DFT results

rVV10 predicts that vanadium iron oxide (VFeO3) in R3 has a DOS near EF (about ±0.2 eV) of 0.833 states/eV per atom, a DOS spin polarization near EF of 16.72 % and a largest local spin magnetic moment μ_spin of 3.107 μB.
optPBE-vdW predicts that ordered Zr1.5Hf0.5Cu in P4/mmm has a DOS near EF (about ±0.2 eV) of 1.073 states/eV per atom.